When a single gas-phase pair of neutral Be and Cl atoms (lowest-energy state found, μ > 0 for Cl(δ+) polarity) is calculated with scalar-relativistic r2SCAN, the dipole moment at R = 0.7 Å is 2.25 D, the dipole moment at R = 0.8 Å is 1.90 D, the dipole moment at R = 0.9 Å is 1.62 D, the dipole moment at R = 1 Å is 1.56 D, the dipole moment at R = 1.1 Å is 1.48 D and the dipole moment at R = 1.2 Å is 1.32 D.

We ran ωB97X-D3(BJ) on gaseous CoH(N(SiH3)2)Cp(CO) and found that its dipole moment is 4.90 D.

We ran ωB97X-D3(BJ) on gaseous Ru(chd)(CO)3 (chd: 1,3-cyclohexadiene) and found that its dipole moment is 2.26 D.

We ran scalar-relativistic r2SCAN on a single gas-phase pair of neutral S and Kr atoms (lowest-energy state found, μ > 0 for Kr(δ+) polarity) and found that its dipole moment at R = 0.5 Å is 0.68 D, its dipole moment at R = 0.6 Å is 1.97 D, its dipole moment at R = 0.7 Å is 2.32 D, its dipole moment at R = 0.8 Å is 2.27 D, its dipole moment at R = 0.9 Å is 1.72 D and its dipole moment at R = 1 Å is 1.59 D.

When gaseous NbCl4(hmds) (hmds: bis(trimethylsilyl)amido) is calculated with PBE0-D3(BJ), the dipole moment is 5.42 D, the E(HOMO) is -8.04 eV, the theoretical ε_LUMO − ε_HOMO is 4.53 eV, the ZPE is 619.7 kJ/mol, the standard-state entropy at 298 K is 663 J/(mol K) and the harmonic wavenumber of the strongest infrared band is 910 1/cm.

We ran ωB97M-V without VV10//ωB97X-D3(BJ) on gaseous SiMe2(NH2) (name: amidodimethylsilicon) and found that its dipole moment is 0.73 D.

We ran rev-vdW-DF2 on gaseous Mo(C10H16Si)(CO)3 (C10H16Si has SMILES Cc1ccc([Si](C)(C)C)cc1) (from the crystal with space group P21/c, 4 formula units per primitive cell, hypothetical packing copied from the Cr analogue) and found that its dipole moment is 6.48 D and its mean r(Mo–C) is 2.232 Å.

We ran ωB97M-V without VV10//ωB97X-D3(BJ) on gaseous SiH3(OH) (name: silanol) and found that its dipole moment is 1.30 D.